Computed values

Crystal  Space group  Case  Theory  E_vac − E_F [eV]  lab value
FeNi2Ge3(301) surface  Pnma  -  r²SCAN  4.85  -
Ni3InN(111) surface  Pm-3m  without spin polarization  r²SCAN  4.85  -
Mn2ZnAl3(013) surface  Pmma  -  r²SCAN  4.37  -
A15 Nb3Al(111) surface  -  -  r²SCAN  3.85  -
Pr3Lu3CrSbTe(10-10) surface  P-62m  -  r²SCAN  3.01  -
Pt2MnAl(112) surface  I4/mmm  -  r²SCAN  4.80  -
Ti3W5Ru2(103) surface  P4/mmm  -  r²SCAN  4.14  -
Sc3CoC4(100) surface  Immm  -  r²SCAN  3.67  -
In2Ge2Te(118) surface  I4_1/amd  -  r2SCAN+rVV10  4.44  -
Co2MnSi  Imm2  (110) surface  r²SCAN  4.55  -
FeThN2  P4/mmm  (101) surface  r²SCAN  3.53  -
Co3Ni4Pd(11-20) surface  R-3m  -  r²SCAN  4.54  -
TaNiSn  F-43m  (110) surface, no spin  r²SCAN  4.72  -
Sm6Fe2Ga(100) surface  Immm  -  r²SCAN  2.79  -
Ta6IrAu(111) surface  Pm-3  -  r²SCAN  3.98  -
Fe4NiPt2(101) surface  I4/mmm  -  r²SCAN  4.35  -
Er3Ni4Ge4(015) surface  Immm  without spin polarization  r²SCAN  3.92  -
Ni3GaSi2  P6/mmm  (20-21) surface, no spin  r²SCAN  4.99  -
FeCo2B(120) surface  Pnma  -  r²SCAN  4.50  -
V3Rh2(103) surface  I4/mmm  -  r²SCAN  4.11  -
FeSi-type CoSi(210) surface  -  without spin polarization  r²SCAN  4.89  CoSi (P213): work function 4.87 eV (polycrystal)
CaNi4Si4(001) surface  I4/m  without spin polarization  r²SCAN  4.69  -
Nb4As3  Cmcm  (112) surface  r²SCAN  4.23  -
rock-salt VH(210) surface  Fm-3m  -  r²SCAN  3.72  -